When an In atom (neighbours O at 2.08, 2.12, 2.22 and 2.55 Å; H at 1.73 Å; nearest metal Zn at 3.09 Å; 1.73 Å from the defect) at an O vacancy holding two H (charge 0; as two H on metals; the missing O was bonded to 1 In, 1 Ga and 1 Zn; nearest metals Zn at 2.1 Å, In at 2.1 Å, Zn at 2.7 Å, Ga at 3.0 Å and Ga at 3.1 Å) in InGaZnO4 (amorphous, quench rate = 3 K/ps) is calculated with LAK on r2SCAN geometries (remark: such values missed their lab check, which had only other elements; a learned potential made the glass), the ¹¹⁵In C_Q is 320 MHz and the asymmetry ηQ of the quadrupole coupling tensor is 0.62.